We ran DFT-HSE06 on Au$_2$PdZn$_2$ (#166) (under 1.5 GPa pressure) and found that its computed band gap is 0.0 eV.